- aqueous HO2⁻ etch step that breaks the Si-O bond of the SiO2 model cluster Si(OSiH3)F2-OSiH3 but not the etchant's O-O bond, 3 extra explicit H2O, [etchant] = 1 M, associative pathway: ωB97M-V/SMD//B3LYP-D4 (remark: this method missed its lab check) Gibbs free energy of association of the separated reactants into the reactant complex at 25 °C 22.3 kJ/mol, Gibbs free energy at 25 °C of adduct intermediate Int1 referenced to the infinitely separated reactants -34.3 kJ/mol, ΔG of TS2 vs. separated reactants (Si–O formation, 25 °C) -9.8 kJ/mol, free energy of intermediate 2 (an adduct) with respect to the isolated reactants at 25 °C -10.6 kJ/mol, relative free energy of TS3 (3 H transfers, 25 °C, isolated reactants = 0) 24.5 kJ/mol, ΔG(INT3, adduct) vs. separated reactants at 25 °C 5.8 kJ/mol